{"compound": "BaMg₅", "space_group": "P6/mmm, No. 191", "method": "r²SCAN, with faces that a learned potential relaxed and DFT didn't", "formation energy of a 5 nm particle, from slabs that a learned potential relaxed and DFT didn't [eV per atom]": 0.089}
{"compound": "BaSr₃As₂", "space_group": "P3̄m1, No. 164", "method": "r²SCAN, with faces that a learned potential relaxed and DFT didn't", "formation energy of a 5 nm particle, from slabs that a learned potential relaxed and DFT didn't [eV per atom]": -0.899}